| formula | symmetry | system | theory | remark | result |
|---|---|---|---|---|---|
| Si–C bond cleavage by aqueous NH2O⁻ in the low-k organosilicate cluster model Si(OH)F2-CH3 | - | associative pathway, 3 additional explicit waters, etchant concentration 1 mol/L | ωB97M-V/SMD//B3LYP-D4 | this method missed its lab check; the change with temperature is unreliable | activation free energy at 80 °C (largest rise from the reactants or any earlier minimum, on or off the pathway) 125.0 kJ/mol; log10 of the per-bond transition state theory rate in s⁻¹ at 80 °C in 1 M etchant -5.6 |
| solid Hg(C12H28NP2Se2)2 (C12H28NP2Se2 has SMILES CC(C)P(=[Se])(N=P([Se-])(C(C)C)C(C)C)C(C)C) | - | P-1 molecular crystal with 2 formula units in the primitive unit cell | r²SCAN-D4//rev-vdW-DF2 | the same calculation in rev-vdW-DF2 missed its lab check on differences between like compounds | sublimation energy excluding zero-point and thermal contributions 192.8 kJ/mol; estimated sublimation enthalpy ΔH_sub at 298 K (static ΔE_sub − 2RT) 187.8 kJ/mol; DFT-D4 dispersion term in the electronic sublimation energy 131.5 kJ/mol |
| Hf/N-terminated HfN(100) with adsorbed HfH(NH)F | - | - | rev-vdW-DF2 | this method missed its lab check | formation energy referenced to solid Hf and gas-phase HF, NH3 and H2 -4.02 eV |
| gas-phase dissociation CoH(iPr-amd)⁺ → CoH + iPr-amd⁺ (rearranged) | - | iPr-amd: N,N'-diisopropylacetamidinato | ωB97M-V//ωB97X-D3(BJ) | not checked against measurements; a ground state's spin is unsure | energy of dissociation at 0 K 1.73 eV |
| Nb4N3 | I4/mmm | B migration by the interstitial mechanism, on the way B takes a site of N and pushes that atom out, at the highest saddle for diffusion in three dimensions, B next to 6 Nb, host N displaced off the lattice sites | r2SCAN | - | lower vibrational energy ħω of B perpendicular to the migration path (host atoms fixed) 63 meV; energy ħω of the higher of the two B modes transverse to the diffusion path (frozen lattice) 121 meV |
| a-In–Ga–Zn–O with cation ratio In:Ga:Zn = 5:1:6 | - | O atom (bonded to 2 In and 1 Zn; 3.19 Å from the defect) at two interstitial H from a split H2 (charge 0; as one H on metal and a hydroxyl; the metals nearest to either H are Zn at 1.7 Å, Zn at 1.8 Å, In at 2.7 Å, Zn at 2.7 Å and Zn at 2.7 Å) | HSE06 on r²SCAN geometries | such values missed their lab check; a learned potential made the glass | ¹⁷O C_Q 4.80 MHz |
| V_As near the interface of Al2O3 with cation-terminated In0.5Ga0.5As(001) | - | 4.9 Å into the In0.5Ga0.5As from interface 1, the upper cation-terminated (001) face of In0.5Ga0.5As against Al2O3, at a site bonded to 2 Ga + 2 In, Fermi level at the VBM of In0.5Ga0.5As, against grey As | HSE06 | one site in one model; the defect moves or rebonds away from this site; not checked against measurements | formation energy of the -3 charge state 5.95 eV |
| SiH3SiHSiH3 adsorbed on the CO-precovered (8.6 nm⁻²), Ni/Si-terminated NiSi(111) surface | - | in-plane cell area 1.16 nm² | optB88-vdW//rev-vdW-DF2 | the same calculation in rev-vdW-DF2 missed its lab check on clean surfaces; the layer rearranges into a higher form than its reference, and a lower one may exist | E_form using SiH4 gas and H2 gas as references 0.24 eV; E_ads − E_ads(clean surface), positive if weaker 1.43 eV |
| tetragonal Al3Ti | I4/mmm, #139 | point defect Ar(i), Ar_Al plus the displaced Al atom, 1 bar Ar atmosphere, compound formation excluded | PBEsol on rescaled r²SCAN geometries | not checked against measurements; the lowest interstitial has a host atom off its site, which may take a high barrier to reach; in the undisturbed crystal it would dissolve less, bind to vacancies much more strongly and perhaps move faster | log₁₀ ceq (dissolved Ar atoms per host atom, T = 100 °C) -115.6; log₁₀ ceq (dissolved Ar atoms per host atom, T = 400 °C) -66.9; log₁₀ ceq (dissolved Ar atoms per host atom, T = 800 °C) -44.3 |
| 2H-S2W | P63/mmc, #194 | V(W)–Nb(W), 2H polytype, at the measured lattice, charge -1, atom: W with 6 S at 2.39 to 2.40 Å, 3.2 Å from the defect | r2SCAN | - | QTAIM atomic charge of W in the ground state 1.34 e; Δq_Bader(W) relative to the pristine bulk -0.02 e |
| hexagonal NTa | P-62m, #189 | point defect Be(Ta), lowest-energy inequivalent site | RPBE on r²SCAN geometries | not checked against measurements; may not be converged with the cell's size | solution energy of Be relative to bulk Be and bulk Ta 1.79 eV |
| hexagonal B2Nb | P6/mmm, #191 | vacancy-assisted vanadium migration, substituting for Nb, as a complex with a vacant Nb site | PBEsol on r²SCAN geometries | not checked against measurements; activation energies built on it missed their lab check | Em in the (001) plane 5.86 eV; upper limit on the migration energy for diffusion in all three dimensions 8.57 eV; highest transition-state energy among the impurity hops, referenced to the ground-state impurity–vacancy complex 4.51 eV |
| elementary step CC(O)O* + * → CO2* + C* on Ir(100) | - | - | rev-vdW-DF2 | - | C···C distance in the TS, breaking bond 2.05 Å; ν‡ (magnitude of the imaginary frequency, fixed slab) 482 1/cm; net Bader charge of the adsorbate at the transition state -0.74 e; zero-point energy correction to the forward activation energy -0.06 eV |
| amorphous InGaZnO4 | - | Zn atom (bonded to 4 O; to 5 O without the defect; 3.42 Å from the defect) at an O vacancy holding two H (charge 0; as one H on metal and a hydroxyl; the missing O was bonded to 3 In; nearest metals In at 2.0 Å, In at 2.2 Å, In at 2.3 Å, Zn at 3.0 Å and In at 3.2 Å) | LAK on r²SCAN geometries | such values missed their lab check; a learned potential made the glass; includes a lasting rearrangement of the glass | nuclear quadrupole coupling constant C_Q of ⁶⁷Zn -32.7 MHz |
| bare hexagonal La2O3(0001) | - | ordered monolayer of the carboxylic acid C19H38O2 (R-COOH → RCOO* + H*, R = octadecyl, H* on a surface anion), 4.99 molecules per nm², 2 per cell | rev-vdW-DF2 | this kind of calculation missed its lab check; such tilts were far too large; includes a rearrangement of the surface | average inclination of the tails to the substrate normal 40.5 deg |
| InAs (F-43m) with Zr replacing 3.12% of the In atoms (5.6×10²⁰ cm⁻³) | - | periodic array of neutral dopants, at the undoped r2SCAN+rVV10 lattice, site symmetry 222, no spin-orbit coupling | r2SCAN | not checked against measurements; another form is close in energy, and other methods may prefer it; dopant states pin the Fermi level, so the carrier count is an estimate | fraction of the conduction band edge state on zirconium 0.4 %; CBM spin splitting (minority − majority) 0.010 eV |
| single titanium atom adsorbed on a suspended TiS3 monolayer | - | - | rev-vdW-DF2 | - | stable charge state at midgap Fermi level 1 e |
| alpha-quartz O2Si | - | V(O)–C(Si), spin magnetic moments of 1 and 0 μB in charge states +1 and 0, respectively, metastable in charge state +1 | r2SCAN | one charge is never the lowest (negative U); one vibration describes it poorly; from an extrapolated curve; such barriers missed their lab check, and real ones can be far lower | ΔEb for hole capture, q = 0 (classical, from potential energy curves along the configuration coordinate) 0.09 eV; Marcus hole-capture barrier, q = 0 0.03 eV |
| bare MgO(100) | - | ordered monolayer of the sulfonic acid C6H6O3S (R-SO3H → RSO3* + H*, R = phenyl, H* on a surface anion), 3.25 molecules per nm², 2 per cell | rev-vdW-DF2 | this kind of calculation missed its lab check; such changes were mostly too negative | work function change upon coating (vacuum level shift, no band bending) -0.52 eV |
| argutite (GeO2) | - | V(Ge)–Si(Ge), charge -3, spin 1/2, about C1 symmetry, nucleus: Si with 6 O at 1.76 to 1.81 Å, part of the defect, 1.8 Å from the atom with the most spin | HSE06 | the isotropic part lacks core polarization | smallest-magnitude principal value of the ²⁹Si hyperfine tensor 22.9 MHz; ²⁹Si A-tensor principal component of second-largest magnitude 24.9 MHz; ²⁹Si principal hyperfine coupling constant of largest magnitude 25.7 MHz |
| c-Si | - | Te(Si)–Al(Si), charge 0, spin 1/2, about C3v symmetry, nucleus: Al with 3 Si at 2.40 Å and 1 Te at 2.69 Å, part of the defect, 4.27 Å from the atom with the most spin | DD-PBE0 on HSE06 geometries | the cell is far too small for this state | ²⁷Al quadrupolar coupling constant 19.4 MHz; site spin magnetisation (Voronoi-cell integration) 0.016 electrons |
| hydroxylated wurtzite ZnO(0001) with 5.6 bridging OH/nm² | - | reaction O-H* + InCp → O-In* + CpH (first ligand exchange), A = 1.08 nm² per surface cell | r²SCAN+rVV10 | the polar slab has an unscreened field | product-state bond length of the newly formed In–O bond 2.10 Å |
| uncovered (-111) face of HfO2 in the monoclinic phase | - | one impact of a neutral 25 eV C atom, θ = 0°, aim point 0.1 Å from the topmost Hf atom, impact parameters 1.69 Å to O at the top and 0.10 Å to Hf at 0.9 Å below the top, T = 0 K | PBEsol molecular dynamics | not checked against measurements; one trajectory, not a mean | maximum depth d_max of C below the topmost host atom (negative above it) -0.25 Å; maximum recoil energy ER,max over slab atoms 5.78 eV |
| the reaction SiH3CH3* → CH3* + SiH3* on Si-terminated TaSi2(10-12) precovered with 11.8 Si per nm² | - | 1.53 nm² cell | optB88-vdW//rev-vdW-DF2 | the same calculation in rev-vdW-DF2 missed its lab check on clean surfaces' barriers | activation barrier relative to the adsorbed reactant 1.69 eV; activation energy of the reverse reaction from the separately adsorbed products 2.77 eV; transition-state energy relative to the gas-phase reactant 1.21 eV |
| splitting of surface-bound (CH3)2NNH2 into surface-bound CH3N(CH2)NH2 and one H adatom on Mo(110) with C6H5C2H5 preadsorbed at an areal density of 1.7 nm⁻² | - | 1.75 nm² cell, PhEt: ethylbenzene | rev-vdW-DF2 | this method missed its lab check on clean surfaces' barriers; the search may have missed a lower arrangement of the layer; the clean surface's cell may differ in width | change in apparent activation energy relative to the clean surface, both measured from the gas phase 0.32 eV |
| GaP (F-43m) at 6.25% Si occupancy of the P site (1.5×10²¹ Si atoms per cm³) | - | neutral dopants arranged periodically, fixed undoped r2SCAN cell, without spin-orbit interaction | r2SCAN | not checked against measurements | hole Fermi energy (Ev − EF) with the acceptors replaced by host atoms and their holes compensated by jellium 0.333 eV |
| 2H-MoTe2 | P63/mmc | Be on Mo's site | r²SCAN+rVV10 with HSE06 band edges | not converged with the cell's size; a charge may not be stable | zero-phonon line for hole capture in charge state -1 0.64 eV; relaxation energy for hole capture in charge state -1 0.14 eV; ⟨ħω⟩ (h⁺ capture, initial q = -1) 15 meV; lower limit of the Huang-Rhys parameter for hole capture at q = -1 9.0; classical activation barrier to radiationless hole capture at a centre of charge -1 0.46 eV; spectral width of the emission at T = 300 K (h⁺ capture, initial q = -1) 0.20 eV |
| an N vacancy with added 2 F near the interface of Al2O3 on Al0.25Ga0.75N(0001) | - | 1.5 Å into the Al0.25Ga0.75N from interface 1, the Ga face, (0001), of Al0.25Ga0.75N against Al2O3 | HSE06 | one site in one model | M_tot (spin) for charge state +1 0.00 μ_B |
| hexagonal CW | P-6m2, #187 | point defect Sn(i) | PBEsol on r²SCAN geometries | not checked against measurements; it pushes an atom of C off its site | solution energy of Sn relative to bulk Sn 13.68 eV |
| Hf0.5Zr0.5O2/SiO2/Si(001) | - | Zr atom (bonded to 6 O at 1.98 to 2.21 Å; 4.4 Å from the defect's centre; 4.9 Å into the amorphous Hf0.5Zr0.5O2 from the SiO2/Hf0.5Zr0.5O2 interface nearest the channel's upper face) at interstitial H (charge +1; 4.9 Å into the amorphous Hf0.5Zr0.5O2 from the SiO2/Hf0.5Zr0.5O2 interface nearest the channel's upper face) in a stack | PBEsol ΔSCF on HSE06 geometries | atoms' shifts narrowly missed their lab check; one small model of the interface; a final state kept from drawing electrons into an empty level | zirconium 3d binding energy minus its average over the interior of the amorphous Hf0.5Zr0.5O2 lacking the defect -0.02 eV; Zr 3d core-level shift in the initial-state approximation, relative to the average for atoms inside the amorphous Hf0.5Zr0.5O2 in the absence of the defect 0.03 eV; Zr 3d final-state shift, referenced to the mean peak position in the interior of the pristine amorphous Hf0.5Zr0.5O2 -0.05 eV |
| amorphous oxide of In and Ga in the atomic ratio 1:2 | - | In atom (bonded to 6 O; 2.47 Å from the defect) at interstitial H (charge -1; as a hydroxyl; nearest metals In at 2.5 Å, In at 2.5 Å, In at 2.5 Å, Ga at 2.9 Å and Ga at 3.1 Å) | LAK on r²SCAN geometries | such values missed their lab check, which had only other elements; a learned potential made the glass; metals trap two of the electrons, and in HSE06 such forms are almost never as stable as charge +1; includes a lasting rearrangement of the glass | ¹¹⁵In quadrupolar coupling constant C_Q 176 MHz |
| BCl3 adsorbed on diamond(111), with one H on each top C atom | - | coverage 1.14 per nm², intact | rev-vdW-DF2//r²SCAN+rVV10 | not checked against measurements | adsorption energy E_ads (negative = exothermic) -0.28 eV |